Al in place of Ge at the interface of NiGe(212) on Ge(001), 1.55×10¹⁴ per cm² by r²SCAN (remark: the contact is strongly strained; an idealized interface; this method failed its lab check) → energy difference ΔE for Ge-site substitution in bulk-like Ge, measured from the main interface site 0.93 eV, energy change on moving the dopant from the main interface site to the Ge lattice site in the seventh atomic layer on the Ge side 0.90 eV, relative energy (Ge site in the 3rd Ge atomic layer vs. main interface site) 0.54 eV, substitutional impurity energy in the first atomic plane of germanium, referenced to the principal interfacial site 0.38 eV, E(Ge site, 2nd NiGe atomic layer) − E(main interface site) 0.00 eV, relative energy (substituting for Ge in atomic layer 3 of NiGe, vs. main interface site) 0.12 eV
interfacial B_Ge or B_Si defect in the Si₀.₇₅Ge₀.₂₅/Si(110) heterostructure, incorporated dose: 1.19x10^14 at/cm2 by r²SCAN (remark: the alloy is an ordered stand-in) → energy difference ΔE for Si-site substitution in bulk-like Si, measured from the main interface site 0.12 eV, ΔE vs. main interface site (Si site, atomic layer 5 of Si) 0.11 eV, relative energy (Si site in the 3rd Si atomic layer vs. main interface site) 0.09 eV, substitutional impurity energy in the first atomic plane of silicon, referenced to the principal interfacial site 0.03 eV, energy difference ΔE for Si-site substitution in the first Si₀.₇₅Ge₀.₂₅ atomic layer, measured from the main interface site 0.00 eV, E(Si site, 2nd Si₀.₇₅Ge₀.₂₅ atomic layer) − E(main interface site) 0.01 eV
Sb substituting for N at the Pt(311)/GaN(10-10) interface, incorporated dose: 2.02x10^14 at/cm2 by r²SCAN (remark: a nearly equal site gives another shift; a lone dopant may differ; an idealized interface; this method failed its lab check on Si and Ge) → relative energy (N site in bulk-like GaN vs. main interface site) 6.40 eV, energy change on moving the dopant from the main interface site to the N site in the sixth atomic layer on the GaN side 6.39 eV, relative energy (substituting for N in atomic layer 3 of GaN, vs. main interface site) 4.38 eV, E(N site, 2nd GaN atomic layer) − E(main interface site) 3.09 eV, ΔE_site (N-substitutional, at interface, main interface site = 0) 0.00 eV
Si-on-Si₀.₇₅Ge₀.₂₅(001) heterojunction with Mg incorporated on an interfacial Ge or Si lattice site, incorporated dose: 1.66x10^14 at/cm2 by HSE (remark: the alloy is an ordered stand-in) → relative energy (Si site in bulk-like Si₀.₇₅Ge₀.₂₅ vs. main interface site) 0.06 eV, relative energy (substituting for Si in atomic layer 3 of Si₀.₇₅Ge₀.₂₅, vs. main interface site) 0.00 eV, E(Si site, 2nd Si₀.₇₅Ge₀.₂₅ atomic layer) − E(main interface site) 0.01 eV, energy difference ΔE for Si-site substitution in bulk-like Si, measured from the main interface site 0.28 eV